Calculated properties

hybrid DFT (HSE06) predicts that a phosphorus–aluminum defect pair (P_Si–Al_Si) in zircon (ZrSiO4) (charge +1, spin 1/2, about Cs symmetry, nucleus: Al with 4 O at 1.71 to 1.81 Å, part of the defect, 1.81 Å from the atom with the most spin) (remark: the isotropic part lacks core polarization) has a ²⁷Al principal hyperfine constant Aii (smallest in magnitude) of -19.1 MHz, an intermediate-magnitude principal value of the ²⁷Al hyperfine tensor of -23.0 MHz and an aluminum-27 A-tensor principal value with the largest magnitude of -23.8 MHz. ωB97M-V//ωB97X-D3(BJ) gives the reactant complex of the gas-phase protolysis Co(tmeda)Cl2 + (CH3)2NNH2 → Co(CH3N(CH3)NH)(tmeda)Cl + HCl (quartet; tmeda: tetramethylethylenediamine) (remark: not checked against measurements) an enthalpy at 298 K with respect to the infinitely separated reactants of -72.0 kJ mol⁻¹. DFT (r2SCAN) predicts that a Ga atom (bonded to 5 O; 2.62 Å from the defect) at an O vacancy with one H 3.6 Å away (charge -1; as H on metal; the missing O was bonded to 1 In and 2 Ga; the metals nearest to the vacant site are In at 1.5 Å, Ga at 1.7 Å, In at 2.5 Å, Ga at 3.0 Å and Ga at 3.3 Å) in amorphous In-Ga oxide (In:Ga = 1:2) (remark: not checked against measurements; a learned potential made the glass; metals trap two of the electrons, and in HSE06 such forms are almost never as stable as charge +1; without the cell's charged background, about 0.2 eV higher per unit of positive charge; with the core hole its sign may differ) has an initial-state Ga 1s core-level binding energy shift relative to the Ga average in the defect-free film of -0.04 eV and an initial-state Ga 1s core-level binding energy shift relative to the same atom in the defect-free structure of -0.06 eV. r2SCAN+rVV10//rev-vdW-DF2 predicts that atomic hydrogen on the (10-15) surface of ruthenium precovered with 1.8 ethylcyclopentadienyl groups per square nanometer (surface cell area 1.69 nm²) (remark: the same calculation in rev-vdW-DF2 missed its lab check on clean surfaces) has a formation energy with H2(g) as the reference state of -0.83 eV.